| Compound | Space group | System | Method | G-modulus [GPa] | E-modulus [GPa] | experimental value |
|---|---|---|---|---|---|---|
| BaB6 | Pm-3m | - | DFT (r2SCAN) | 139 | 319 | Young's modulus 385.4 GPa (293 K) |
| DyPtCuGe2 | I-4m2 | - | DFT (PBE) | 39 | 105 | - |
| CsRb2Au3Bi2 | R3m | - | r²SCAN+rVV10 | 8 | 20 | - |
| NdC4SeBr | Pm | - | r²SCAN+rVV10 | 32 | 82 | - |
| RbAgTiTe3 | P21/m | - | r²SCAN+rVV10 | 15 | 39 | - |
| GdHf3H8 | Pm-3m | - | DFT (r2SCAN) | 20 | 56 | - |
| MgGa | I41/a | - | DFT (PBE) | 17 | 45 | - |
| CrNbN2 | P-6m2 | - | DFT (PBE) | 173 | 427 | - |
| Ho3Al10 | Immm | - | DFT (PBE) | 55.3 | 134 | - |
| VReO6 | R3 | - | r²SCAN+rVV10 | 23 | 61 | - |
| CsMn2Au4Zn2 | C2/m | - | DFT (r2SCAN) | 23 | 62 | - |
| VMoO5 | P4/nmm | - | r²SCAN+U | 28 | 70.6 | - |
| LuIr8 | I4/mmm | - | DFT (PBE) | 153.3 | 387 | - |
| YAlSi | I41md | - | DFT (r2SCAN) | 62 | 151 | - |
| RbBiCo2O6 | P312 | no spin | r²SCAN+rVV10 | 34.4 | 88.6 | - |
| CdThV2O8 | I-4m2 | - | r²SCAN+rVV10 | 37 | 103 | - |